Simulation summary

Within N12, Heusler FeCo2Ge (Fm-3m) is found to have an average DOS within approximately ±0.4 eV of the Fermi level of 1.284 states/eV per atom, a spin polarisation in the vicinity of the Fermi level of -68.86 % and a largest local magnetic moment (spin contribution) of 2.631 μB.

IrAg<sub>2</sub>F<sub>6</sub> (P-31m) was studied in DFT-r2SCAN, where its average DOS within approximately ±0.4 eV of the Fermi level equals 0.486 states/eV per atom, its spin polarisation in the vicinity of the Fermi level equals -73.15 % and its largest local magnetic moment (spin contribution) equals 0.531 μB.

Within DFT-HSE06, Sn substituting for Sb in Sr2Rh5Sb4 (Fmmm) (1 in 12) is found to have an average DOS within approximately ±0.4 eV of the Fermi level of 0.405 states/eV per atom.

Be substituting for Al in MnAl (Pm-3m) (1 in 16) was studied in r2SCAN+rVV10, where its average DOS within approximately ±0.4 eV of the Fermi level equals 0.513 states/eV per atom, its spin polarisation in the vicinity of the Fermi level equals -35.01 %, its total spin moment m<sub>s</sub> of the cell equals 51.91 μB and its largest local magnetic moment (spin contribution) equals 3.373 μB.

A neutral C interstitial defect (C<sub>i</sub>) in CuPd<sub>8</sub>Y<sub>3</sub> (Cm) (36-atom cell) was studied in DFT-r2SCAN, where its average DOS within approximately ±0.4 eV of the Fermi level equals 0.427 states/eV per atom.

A neutral Si antisite on the Ru site (Si<sub>Ru</sub>) in IrRuCaSi<sub>2</sub> (I-4m2) (25-atom cell) was studied in r2SCAN+SOC, where its average DOS within approximately ±0.4 eV of the Fermi level equals 0.387 states/eV per atom.

Within r2SCAN+SOC, Ti<sub>4</sub>HfC<sub>2</sub>N<sub>3</sub> (I4mm) is found to have an average DOS within approximately ±0.4 eV of the Fermi level of 0.311 states/eV per atom.

A neutral C monovacancy (V<sub>C</sub>) (site 1 of 2) in TaTiC (R3m) (24-atom cell) was studied in DFT-PBEsol, where its average DOS within approximately ±0.4 eV of the Fermi level equals 0.657 states/eV per atom.